r²SCAN ΔSCF on r²SCAN+rVV10 geometries run on clean Si-Co-Si trilayer-terminated CoSi2(111), surface Co atom (bonded to 7 Si, and to Cl and Mo of the adsorbate; 0.4 Å below the adsorbate-free surface's top heavy atom) beside reacted MoCl5 (split into Cl3Mo (on Co and Si), Cl (on Co and Si) and Cl (on Si)), surface coverage 0.91 nm⁻² (remark: its lab check passed, but had no case like this; its calibration, in a metal, may not carry over; other products may be lower) finished: Co 2p3/2 BE (vs. EF, one-point calibration to experiment) = 778.40 eV